According to r²SCAN, Nb4VRu5 (P4/mmm) has a ρ × λ (worst axis) of 15.2 ×10⁻¹⁶ Ω m². According to r²SCAN, HfNb3Mn8 (Cm) has a ρ × λ (worst axis) of 57.8 ×10⁻¹⁶ Ω m². At the r²SCAN level, Ti6NiIn2 (P-62m) shows a ρ × λ (worst axis) of 55.3 ×10⁻¹⁶ Ω m². According to r²SCAN, Y12Pd5In (Immm) has a ρ × λ (worst axis) of 45.5 ×10⁻¹⁶ Ω m². According to r²SCAN, Zr3RhIr2 (Immm) has a ρ × λ (worst axis) of 40.8 ×10⁻¹⁶ Ω m². According to r²SCAN, CaPd2GaGe (P4/nmm) has a ρ × λ (worst axis) of 17.5 ×10⁻¹⁶ Ω m². According to r²SCAN+rVV10, La8As3Se4 (C2/m) has a ρ × λ (worst axis) of 36.8 ×10⁻¹⁶ Ω m². According to r²SCAN, Zr6IrPd5 (Immm) has a ρ × λ (worst axis) of 17.3 ×10⁻¹⁶ Ω m².